Calculations on a Ga atom (with a share of the trapped electrons; neighbours O at 1.87, 1.88 and 1.90 Å; nearest metal Ga at 2.57 Å; 1.66 Å from the defect) at an O vacancy (charge 0; the missing O was bonded to 3 Ga; nearest metals Ga at 1.4 Å, Ga at 1.7 Å, Ga at 1.9 Å, Zn at 3.5 Å and Zn at 3.5 Å) in non-crystalline In–Ga–Zn oxide with [In]:[Ga]:[Zn] = 1:3:2 with r²SCAN (remark: not checked against measurements; a learned potential made the glass; with the core hole its sign may differ) yield an initial-state Ga 1s binding-energy shift (relative to its element's mean in the defect-free film) of -0.19 eV and an initial-state Ga 1s binding-energy shift (relative to the same atom without the defect) of -0.14 eV.
Calculations on a Ga atom (bonded to 4 O; 3.60 Å from the defect) at an O vacancy holding two H (charge +2; as one H on metal and a hydroxyl; the missing O was bonded to 1 In, 1 Ga and 1 Zn; nearest metals Ga at 1.8 Å, In at 2.4 Å, Zn at 2.5 Å, Zn at 3.0 Å and Ga at 3.6 Å) in amorphous-phase InGaZnO4 with r²SCAN (remark: not checked against measurements; a learned potential made the glass; without the cell's charged background, about 0.2 eV higher per unit of positive charge; with the core hole its sign may differ) yield an initial-state Ga 1s binding-energy shift (relative to its element's mean in the defect-free film) of -0.40 eV and an initial-state Ga 1s binding-energy shift (relative to the same atom without the defect) of 0.07 eV.
Calculations on a Ga atom (bonded to 4 O; 3.20 Å from the defect) at interstitial H (charge -1; as a hydroxyl; nearest metals Ga at 2.5 Å, Ga at 2.6 Å, Ga at 2.6 Å, Ga at 2.7 Å and Ga at 2.8 Å) in amorphous oxide of Ga and Zn in the atomic ratio 5:1 with r²SCAN (remark: not checked against measurements; a learned potential made the glass; metals trap two of the electrons, and in HSE06 such forms are almost never as stable as charge +1; without the cell's charged background, about 0.2 eV higher per unit of positive charge; with the core hole its sign may differ) yield an initial-state Ga 1s binding-energy shift (relative to its element's mean in the defect-free film) of -0.19 eV and an initial-state Ga 1s binding-energy shift (relative to the same atom without the defect) of 0.18 eV.
With r²SCAN, we obtain for a Ga atom (bonded to 4 O; 3.61 Å from the defect) at interstitial H (charge +1; as a hydroxyl; nearest metals In at 2.6 Å, Ga at 2.6 Å, In at 2.7 Å, Ga at 2.7 Å and Ga at 3.0 Å) in amorphous In-Ga-Zn oxide (In:Ga:Zn = 2:2:1) (remark: not checked against measurements; a learned potential made the glass; without the cell's charged background, about 0.2 eV higher per unit of positive charge; with the core hole its sign may differ) an initial-state Ga 1s binding-energy shift (relative to its element's mean in the defect-free film) of 0.18 eV and an initial-state Ga 1s binding-energy shift (relative to the same atom without the defect) of 0.05 eV.
With r²SCAN, we obtain for a Ga atom (neighbours O at 1.80, 1.82, 1.83 and 1.94 Å; nearest metal Ga at 3.13 Å; 2.49 Å from the defect) at interstitial H (charge +1; as a hydroxyl; nearest metals Ga at 2.5 Å, Zn at 2.5 Å, In at 3.0 Å, Ga at 3.4 Å and In at 3.4 Å) in non-crystalline In–Ga–Zn oxide with [In]:[Ga]:[Zn] = 1:4:1 (remark: not checked against measurements; a learned potential made the glass; without the cell's charged background, about 0.2 eV higher per unit of positive charge; with the core hole its sign may differ) an initial-state Ga 1s binding-energy shift (relative to its element's mean in the defect-free film) of -0.16 eV and an initial-state Ga 1s binding-energy shift (relative to the same atom without the defect) of 0.36 eV.
Calculations on a Ga atom (neighbours O at 1.81, 1.83 and 1.91 Å; H at 1.59 Å; nearest metal Zn at 2.87 Å; 1.59 Å from the defect) at an O vacancy holding one H (charge +1; as H on metal; the missing O was bonded to 2 Ga and 1 Zn; nearest metals Ga at 1.7 Å, Zn at 1.8 Å, Ga at 3.0 Å, Zn at 3.5 Å and Zn at 3.5 Å) in amorphous oxide of Ga and Zn in the atomic ratio 1:5 with r²SCAN (remark: not checked against measurements; a learned potential made the glass; includes a lasting rearrangement of the glass; without the cell's charged background, about 0.2 eV higher per unit of positive charge; with the core hole its sign may differ) yield an initial-state Ga 1s binding-energy shift (relative to its element's mean in the defect-free film) of 0.28 eV and an initial-state Ga 1s binding-energy shift (relative to the same atom without the defect) of 0.28 eV.
With r²SCAN, we obtain for a Ga atom (bonded to 5 O; 2.48 Å from the defect) at an O vacancy (charge 0; the missing O was bonded to 2 Ga and 1 Zn; nearest metals Zn at 1.5 Å, Ga at 1.6 Å, Ga at 2.3 Å, Ga at 2.5 Å and Ga at 3.4 Å) in non-crystalline In–Ga–Zn oxide with [In]:[Ga]:[Zn] = 2:1:1 (remark: not checked against measurements; a learned potential made the glass; with the core hole its sign may differ) an initial-state Ga 1s binding-energy shift (relative to its element's mean in the defect-free film) of -0.24 eV and an initial-state Ga 1s binding-energy shift (relative to the same atom without the defect) of 0.20 eV.
Calculations on a Ga atom (bonded to 4 O; 3.64 Å from the defect) at interstitial H (charge -1; as H on metal; nearest metals Zn at 1.8 Å, In at 1.9 Å, In at 2.8 Å, Zn at 3.1 Å and Ga at 3.3 Å) in non-crystalline In–Ga–Zn oxide with [In]:[Ga]:[Zn] = 3:1:2 with r²SCAN (remark: not checked against measurements; a learned potential made the glass; usually not the lowest form at this charge; without the cell's charged background, about 0.2 eV higher per unit of positive charge; with the core hole its sign may differ) yield an initial-state Ga 1s binding-energy shift (relative to its element's mean in the defect-free film) of -0.46 eV and an initial-state Ga 1s binding-energy shift (relative to the same atom without the defect) of -0.02 eV.